AgZn in Cmmm / r²SCAN / real relative permittivity (n² − k²) at 633 nm: -12 / imaginary part of the dielectric function at 633 nm: 8.7
In<sub>2</sub>Ti in P4/mmm / r²SCAN / real relative permittivity (n² − k²) at 633 nm: 5.6 / imaginary part of the dielectric function at 633 nm: 17
Al<sub>4</sub>Ni<sub>2</sub>ScY in Amm2 / r²SCAN / real relative permittivity (n² − k²) at 633 nm: -2.1 / imaginary part of the dielectric function at 633 nm: 19
ZnAgRh<sub>2</sub>Ba<sub>4</sub> in P-6m2 / r²SCAN+rVV10 / real relative permittivity (n² − k²) at 633 nm: 1.6 / imaginary part of the dielectric function at 633 nm: 14
Al<sub>7</sub>Ga<sub>4</sub>Ag in P-3m1 / r²SCAN / real relative permittivity (n² − k²) at 633 nm: -53 / imaginary part of the dielectric function at 633 nm: 22
PdScY<sub>2</sub>O in P4/mmm / r²SCAN / real relative permittivity (n² − k²) at 633 nm: 5.2 / imaginary part of the dielectric function at 633 nm: 15
In<sub>4</sub>PdNi in I4/mcm / r²SCAN / real relative permittivity (n² − k²) at 633 nm: -5.2 / imaginary part of the dielectric function at 633 nm: 14
Al<sub>2</sub>MgSc in P4/mmm / r²SCAN / real relative permittivity (n² − k²) at 633 nm: -2.3 / imaginary part of the dielectric function at 633 nm: 28
CdPd in P4/mmm / r²SCAN / real relative permittivity (n² − k²) at 633 nm: -6.5 / imaginary part of the dielectric function at 633 nm: 10
Ni<sub>2</sub>NbP<sub>2</sub> in P-3m1 / r²SCAN / real relative permittivity (n² − k²) at 633 nm: 1.4 / imaginary part of the dielectric function at 633 nm: 24
Mg6PtAu2 in Immm / r²SCAN / real relative permittivity (n² − k²) at 633 nm: -19 / imaginary part of the dielectric function at 633 nm: 12
AlSr in P6<sub>3</sub>/mmc / r²SCAN+rVV10 / real relative permittivity (n² − k²) at 633 nm: -3.4 / imaginary part of the dielectric function at 633 nm: 15
Zn<sub>6</sub>CuRhSr<sub>2</sub> in Fm-3m / r²SCAN / real relative permittivity (n² − k²) at 633 nm: 2.4 / imaginary part of the dielectric function at 633 nm: 14
La4RhGe in C2/c / r²SCAN / real relative permittivity (n² − k²) at 633 nm: -0.38 / imaginary part of the dielectric function at 633 nm: 21
PdNiMg<sub>2</sub> in P4/mmm / r²SCAN / real relative permittivity (n² − k²) at 633 nm: -6.8 / imaginary part of the dielectric function at 633 nm: 11
BiGaBa<sub>2</sub>As in P2<sub>1</sub>/m / r²SCAN+rVV10 / real relative permittivity (n² − k²) at 633 nm: 7.3 / imaginary part of the dielectric function at 633 nm: 7.0
CoZn3 in P63/mmc / r²SCAN / real relative permittivity (n² − k²) at 633 nm: -7.6 / imaginary part of the dielectric function at 633 nm: 22
In<sub>3</sub>Ni<sub>2</sub>Y in Cmcm / r²SCAN / real relative permittivity (n² − k²) at 633 nm: -1.7 / imaginary part of the dielectric function at 633 nm: 18
Mg3Au7 in C2/m / r²SCAN / real relative permittivity (n² − k²) at 633 nm: -16 / imaginary part of the dielectric function at 633 nm: 11
La<sub>6</sub>Sb<sub>3</sub>P<sub>2</sub>Se in C2/m / r²SCAN+rVV10 / real relative permittivity (n² − k²) at 633 nm: 7.6 / imaginary part of the dielectric function at 633 nm: 7.8
GaNi<sub>5</sub>P in P4/mmm / r²SCAN / real relative permittivity (n² − k²) at 633 nm: -8.0 / imaginary part of the dielectric function at 633 nm: 20
Pt<sub>8</sub>Y<sub>3</sub>La in P3m1 / r²SCAN / real relative permittivity (n² − k²) at 633 nm: 3.1 / imaginary part of the dielectric function at 633 nm: 22
NiAcSi<sub>3</sub> in I4mm / r²SCAN / real relative permittivity (n² − k²) at 633 nm: 6.1 / imaginary part of the dielectric function at 633 nm: 26
Li2PdAl in F-43m / r²SCAN / real relative permittivity (n² − k²) at 633 nm: -15 / imaginary part of the dielectric function at 633 nm: 4.4
Sr3Al2SnSi in Imm2 / r²SCAN / real relative permittivity (n² − k²) at 633 nm: 11 / imaginary part of the dielectric function at 633 nm: 13
Ga<sub>4</sub>Cu<sub>3</sub>IrCa<sub>2</sub> in P-4m2 / r²SCAN / real relative permittivity (n² − k²) at 633 nm: -15 / imaginary part of the dielectric function at 633 nm: 15
Y2FeAu in P4/mmm / r²SCAN / real relative permittivity (n² − k²) at 633 nm: -3.3 / imaginary part of the dielectric function at 633 nm: 9.2
PaNiBa<sub>2</sub>O<sub>6</sub> in Fm-3m / r²SCAN+U / real relative permittivity (n² − k²) at 633 nm: 2.4 / imaginary part of the dielectric function at 633 nm: 0.37
Ni3Zn2Al in P4/mmm / r²SCAN / real relative permittivity (n² − k²) at 633 nm: -7.0 / imaginary part of the dielectric function at 633 nm: 12
Mg5In2 in Cmcm / r²SCAN / real relative permittivity (n² − k²) at 633 nm: -33 / imaginary part of the dielectric function at 633 nm: 26
Sr2YHfAs4 in P2/m / r²SCAN+rVV10 / real relative permittivity (n² − k²) at 633 nm: 4.3 / imaginary part of the dielectric function at 633 nm: 8.9
Ta5Si3B in P63/mcm / r²SCAN / real relative permittivity (n² − k²) at 633 nm: 0.50 / imaginary part of the dielectric function at 633 nm: 23